Relaxed structures from a DFT study of a free-standing (111) film of 5 cation layers cut from cubic (Fm-3m) ZrO2; with 2 × (O replaced by NH) on each face per 45 Å² cell

They can include metastable forms, forms that only their symmetry keeps from distorting, and reference structures, such as a clean host or a free molecule. Many lattices were held, and may come from another functional. Learned potentials proposed many of the starting structures, and made any amorphous part.

A film (4 H, 4 N, 36 O and 20 Zr atoms), relaxed in r2SCAN+rVV10:
64
Lattice="7.1838 0 0 3.5919 6.2214 0 0 0 30" pbc="T T F"
H 2.086 1.194 6.995
H 7.473 4.305 6.995
N 1.995 1.141 8.012
N 7.383 4.252 8.012
O 5.381 1.021 8.37
O 3.585 4.131 8.37
Zr 3.684 2.114 9.058
Zr 7.282 2.118 9.085
Zr 5.486 5.229 9.085
Zr 9.072 5.224 9.058
O 0.259 0.137 9.737
O 5.647 3.248 9.737
O 8.915 3.063 9.938
O 7.119 6.173 9.938
O 3.799 2.182 11.133
O 9.187 5.292 11.133
O 7.093 2.009 11.393
O 5.297 5.12 11.393
Zr 0.051 0.016 12.011
Zr 3.635 0.013 12.02
Zr 1.839 3.124 12.02
Zr 5.439 3.127 12.011
O 1.996 1.141 12.636
O 7.384 4.252 12.637
O 5.266 0.956 12.894
O 3.47 4.066 12.894
O 0.175 0.089 14.112
O 5.563 3.2 14.112
O 8.818 3.007 14.391
O 7.022 6.118 14.391
Zr 1.79 1.024 15.014
Zr 5.382 1.024 14.985
Zr 3.586 4.135 14.985
Zr 7.178 4.135 15.014
O 3.742 2.15 15.608
O 9.129 5.261 15.608
O 6.998 1.955 15.888
O 5.202 5.066 15.888
O 1.906 1.088 17.105
O 7.293 4.199 17.105
O 5.175 0.904 17.363
O 3.379 4.014 17.363
Zr 3.537 2.032 17.979
Zr 7.121 2.027 17.989
Zr 5.325 5.137 17.989
Zr 8.925 5.142 17.979
O 0.078 0.035 18.606
O 5.466 3.146 18.606
O 8.76 2.972 18.866
O 6.964 6.083 18.866
O 3.643 2.091 20.062
O 9.031 5.202 20.062
O 6.911 1.907 20.264
O 5.115 5.017 20.264
Zr 5.275 3.036 20.916
Zr 8.872 3.041 20.942
Zr 10.663 6.147 20.916
Zr 7.076 6.151 20.942
O 1.788 1.022 21.63
O 7.176 4.133 21.63
N 5.174 0.902 21.988
N 3.378 4.013 21.988
H 5.084 0.848 23.005
H 3.288 3.959 23.005

A film (4 H, 4 N, 36 O and 20 Zr atoms), relaxed in r2SCAN+rVV10:
64
Lattice="7.1838 0 0 3.5919 6.2214 0 0 0 30" pbc="T T F"
H 1.918 1.192 6.992
H 3.456 4.154 7.118
N 1.896 1.131 8.012
N 3.549 4.201 8.136
O 7.373 4.249 8.282
O 5.404 0.995 8.381
Zr 9.004 5.229 9.038
Zr 3.666 2.103 9.109
Zr 7.264 2.115 9.131
Zr 5.445 5.245 9.094
O 5.498 3.222 9.689
O 0.266 0.132 9.843
O 3.455 0.074 9.936
O 1.814 2.998 9.953
O 9.118 5.297 11.107
O 3.806 2.179 11.231
O 7.064 2.07 11.352
O 5.334 5.105 11.406
Zr 0.025 0.02 12.026
Zr 3.621 0.03 12.027
Zr 1.833 3.137 12.033
Zr 5.429 3.147 12.027
O 1.929 1.138 12.609
O 7.402 4.266 12.7
O 5.316 0.918 12.904
O 3.436 4.146 12.888
O 5.529 3.214 14.104
O 0.186 0.095 14.16
O 8.845 3.009 14.403
O 7.01 6.157 14.376
Zr 1.79 1.039 15.025
Zr 5.385 1.035 14.993
Zr 3.585 4.155 14.997
Zr 7.178 4.15 15.009
O 3.758 2.168 15.641
O 9.103 5.27 15.597
O 6.984 2.006 15.883
O 5.231 5.057 15.896
O 1.894 1.108 17.105
O 7.307 4.213 17.122
O 5.193 0.916 17.372
O 3.375 4.044 17.354
Zr 3.541 2.052 17.976
Zr 7.123 2.052 17.992
Zr 5.331 5.155 17.994
Zr 8.925 5.16 17.987
O 0.091 0.054 18.623
O 5.458 3.164 18.599
O 8.777 2.983 18.872
O 6.963 6.115 18.864
O 3.655 2.108 20.067
O 9.029 5.224 20.064
O 6.912 1.933 20.259
O 5.13 5.033 20.27
Zr 5.277 3.053 20.923
Zr 8.879 3.061 20.946
Zr 7.085 6.17 20.942
Zr 10.674 6.17 20.91
O 1.789 1.042 21.628
O 7.187 4.153 21.636
N 5.184 0.921 21.991
N 3.384 4.035 21.987
H 5.103 0.857 23.008
H 3.288 3.995 23.005

A film (4 H, 4 N, 36 O and 20 Zr atoms), relaxed in r2SCAN+rVV10:
64
Lattice="7.1838 0 0 3.5919 6.2214 0 0 0 30" pbc="T T F"
H 7.304 4.037 7.006
H 7.35 5.628 7.015
N 7.302 4.829 7.651
O 5.376 1.091 8.332
O 1.968 1.201 8.25
O 3.587 4.078 8.303
Zr 3.675 2.147 8.993
Zr 5.466 5.262 9.141
Zr 7.279 1.901 9.182
Zr 9.14 5.269 9.155
O 5.771 3.309 9.658
N 0.151 0.014 9.769
O 8.771 3.248 9.853
O 7.19 6.14 9.939
O 3.768 2.29 11.029
O 9.147 5.287 11.268
O 7.116 2.001 11.399
O 5.334 5.133 11.423
Zr 1.83 3.148 11.984
Zr 5.444 3.13 12.025
Zr 3.652 6.212 12.009
Zr 7.23 6.21 12.028
O 2.032 1.172 12.625
O 7.35 4.227 12.647
O 5.224 1.039 12.876
O 3.496 4.049 12.89
O 0.163 0.113 14.111
O 5.559 3.218 14.123
O 8.823 3.025 14.377
O 7.031 6.121 14.38
Zr 1.798 1.039 14.999
Zr 5.383 1.041 14.977
Zr 3.589 4.142 14.983
Zr 7.185 4.139 15.014
O 3.737 2.158 15.601
O 9.132 5.275 15.603
O 7.001 1.976 15.88
O 5.203 5.089 15.879
O 1.906 1.106 17.095
O 7.294 4.217 17.103
O 5.179 0.92 17.35
O 3.384 4.028 17.352
Zr 3.538 2.045 17.97
Zr 7.125 2.043 17.98
Zr 5.328 5.154 17.978
Zr 8.93 5.159 17.968
O 0.08 0.05 18.596
O 5.468 3.16 18.597
O 8.765 2.989 18.856
O 6.967 6.103 18.855
O 3.645 2.108 20.053
O 9.034 5.218 20.05
O 6.916 1.922 20.252
O 5.119 5.033 20.252
Zr 5.28 3.052 20.904
Zr 8.877 3.055 20.93
Zr 7.081 6.167 20.931
Zr 10.666 6.162 20.905
O 1.791 1.038 21.618
O 7.179 4.149 21.618
N 5.178 0.918 21.976
N 3.382 4.03 21.977
H 5.089 0.866 22.993
H 3.292 3.978 22.994
